Simulation summary

CsCl-type barium selenide, (111) surface plane, outermost layer a half layer of Se, subsurface Ba, from the bulk band edges
functional: r2SCAN+rVV10
CBM depth below vacuum: 2.9 eV
measured: BaSe (cubic, Fm-3m): electron affinity 0.95 eV (298 K)

C6H7BrN2O3Pb [P21/c], (001) surface, ending in H over 2 H (out of H2N), N (out of H2N), C and C, from the bulk band edges
functional: r2SCAN+rVV10
CBM depth below vacuum: 3.6 eV

BaMnAsF [P4/nmm], (112) surface, ending in BaAs over Mn2F2, from the bulk band edges
functional: r2SCAN meta-GGA
CBM depth below vacuum: 2.3 eV

strontium copper sulfide (Sr2Cu2S3) [C2/m], (310) surface plane, outermost layer Cu, subsurface Sr, from the bulk band edges
functional: r2SCAN meta-GGA
CBM depth below vacuum: 2.8 eV